Ca2ZnP2 (Cmc21, No. 36) was studied in DFT (PBEsol), where its computed direct band gap equals 1.18 eV.
low-temperature monoclinic barium bismuthate (P21/c, No. 14) was studied in HSE06 hybrid DFT, where its computed direct band gap equals 1.79 eV and its computed band gap including spin-orbit coupling equals 0.60 eV.